DFT results

compound  case  method  remark  result
wurtzite GaN co-doped with Sr (8.33% of cation sites) and Si (8.33% of cation sites)  cell and ions relaxed to zero stress, one Ga40Sr4Si4N48 SQS cell, single ferroelectric domain  HSE  the same calculation in r2SCAN+rVV10 missed its lab check  piezo coefficient d33 3.4 pm/V; piezo coefficient d31 -1.5 pm/V; piezo coefficient d15 -3.9 pm/V; piezoelectric strain coefficient d33,f of a laterally clamped film, along c 2.44 pm/V
wz-Al0.67Sc0.33N with Ge and compensating vacancies on 6.25% and 2.08% of the cation lattice sites, respectively  cell and ions relaxed to zero stress, one Al28Sc16Ge3N48 SQS cell, single ferroelectric domain  GGA-PBEsol  the same calculation in r2SCAN+rVV10 missed its lab check  piezo coefficient d33 27.5 pm/V; piezo coefficient d31 -9.3 pm/V; piezo coefficient d15 -2.8 pm/V; piezoelectric strain coefficient d33,f of a laterally clamped film, along c 15.04 pm/V
wurtzite AlN with B on 6.25% of the cation sites  stress-free, one quasi-random Al45B3N48 cell, single domain  r²SCAN  the same calculation in r2SCAN+rVV10 missed its lab check  piezo coefficient d33 4.5 pm/V; piezo coefficient d31 -1.8 pm/V; piezo coefficient d15 -1.9 pm/V; piezoelectric strain coefficient d33,f of a laterally clamped film, along c 3.49 pm/V
polar orthorhombic Hf0.5Zr0.5O2 whose cation sites are 12.5% Gd and 6.25% Ti, with 3.12% of the O sites vacant to compensate  mechanically free, single Hf13Zr13Gd4Ti2O62 SQS, monodomain, long axis as 1, polarization as 3, sign of P taken from the fluorite reference  LDA  not checked against measurements; the polar phase is strongly distorted  piezo coefficient d33 -1.7 pm/V; piezo coefficient d31 0.0 pm/V; piezo coefficient d32 -0.9 pm/V; piezo coefficient d15 1.1 pm/V; piezo coefficient d24 10.6 pm/V; piezoelectric strain coefficient d33,f of a laterally clamped film, along c -2.05 pm/V
polar orthorhombic (Pca21) Hf0.5Zr0.5O2 with Ti on 18.8% of the cation sites  stress-free, one quasi-random Hf13Zr13Ti6O64 cell, single domain, axis 1 the long one and 3 along the polarization as counted from fluorite  HSE  not checked against measurements; uncertain, as one strain is very soft  piezo coefficient d33 -8.0 pm/V; piezo coefficient d31 -45.6 pm/V; piezo coefficient d32 -0.2 pm/V; piezo coefficient d15 -40.7 pm/V; piezo coefficient d24 4.2 pm/V
polar orthorhombic ZrO2 whose cation sites are 6.25% Gd and 3.12% Ti, with 1.56% of the O sites vacant to compensate  mechanically free, single Zr29Gd2TiO63 SQS, monodomain, long axis as 1, polarization as 3, sign of P taken from the fluorite reference  GGA-PBEsol  not checked against measurements; uncertain, as one strain is very soft  piezo coefficient d33 -2.0 pm/V; piezo coefficient d31 -2.4 pm/V; piezo coefficient d32 -3.0 pm/V; piezo coefficient d15 -2.6 pm/V; piezo coefficient d24 11.4 pm/V
Te-substituted Pca2₁ Hf0.5Zr0.5O2, 3.12% of cation sites  mechanically free, single Zr16Hf15TeO64 SQS, monodomain, long axis as 1, polarization as 3, sign of P taken from the fluorite reference  r²SCAN+rVV10  not checked against measurements  piezo coefficient d33 -2.0 pm/V; piezo coefficient d31 -2.7 pm/V; piezo coefficient d32 -2.2 pm/V; piezo coefficient d15 -2.7 pm/V; piezo coefficient d24 7.3 pm/V; piezoelectric strain coefficient d33,f of a laterally clamped film, along c -3.52 pm/V
wurtzite Al0.67Sc0.33N with Mg on 6.25% of the cation sites and compensating vacancies on 2.08% of the N sites  stress-free, one quasi-random Al29Sc16Mg3N47 cell, single domain  r²SCAN  the same calculation in r2SCAN+rVV10 missed its lab check  piezo coefficient d33 25.6 pm/V; piezo coefficient d31 -8.9 pm/V; piezo coefficient d15 -2.6 pm/V; piezoelectric strain coefficient d33,f of a laterally clamped film, along c 13.86 pm/V
wurtzite GaN co-doped with Li (8.33% of cation sites) and P (8.33% of cation sites)  cell and ions relaxed to zero stress, one Ga40Li4P4N48 SQS cell, single ferroelectric domain  r²SCAN+rVV10  this method missed its lab check; functionals disagree widely  piezo coefficient d33 2.3 pm/V; piezoelectric strain coefficient d33,f of a laterally clamped film, along c 1.49 pm/V
wurtzite AlN doped with Be on 12.5% of cation sites and charge-compensated by vacancies on 4.17% of the N sites  cell and ions relaxed to zero stress, one Al42Be6N46 SQS cell, single ferroelectric domain  HSE  the same calculation in r2SCAN+rVV10 missed its lab check  piezo coefficient d33 5.6 pm/V; piezo coefficient d31 -2.3 pm/V; piezo coefficient d15 -2.5 pm/V; piezoelectric strain coefficient d33,f of a laterally clamped film, along c 4.20 pm/V
wurtzite GaN with Be on 18.8% of the cation sites and compensating vacancies on 6.25% of the N sites  stress-free, one quasi-random Ga39Be9N45 cell, single domain  r²SCAN+rVV10  this method missed its lab check  piezo coefficient d33 3.1 pm/V; piezo coefficient d31 -1.7 pm/V; piezo coefficient d15 -3.1 pm/V; piezoelectric strain coefficient d33,f of a laterally clamped film, along c 2.17 pm/V
wurtzite AlN with Be on 12.5% of the cation sites and Hf on 12.5% of the cation sites  stress-free, one quasi-random Al36Be6Hf6N48 cell, single domain  LDA  the same calculation in r2SCAN+rVV10 missed its lab check  piezo coefficient d33 15.2 pm/V; piezo coefficient d31 -5.8 pm/V; piezo coefficient d15 -2.4 pm/V; piezoelectric strain coefficient d33,f of a laterally clamped film, along c 9.60 pm/V